O7 P2 Sr2 [C2/c, No. 15] was studied in PBEsol, at the excited state's structure, where its depth of Ce³⁺'s 5d level below the conduction band equals 1.66 eV.